Calculated properties

Within r²SCAN+rVV10, a full inhibitor layer of aniline (bound by aniline → aniline*) on F-terminated amorphous HfO2 (6.7 F nm⁻²) (in-plane cell area 1.19 nm², areal density of 3.3 molecules/nm²) (remark: one patch of a glass that a learned potential made; the slab has a lower form) is found to have a mean d(N-Hf) of the bonds to the surface of 2.47 Å, a mean Bader (QTAIM) charge of a molecule's largest adsorbed fragment of 0.08 e and a shift in the slab cell's dipole moment on inhibitor coverage, relative to the uninhibited surface (positive end towards vacuum counted as positive) of 1.24 e Å.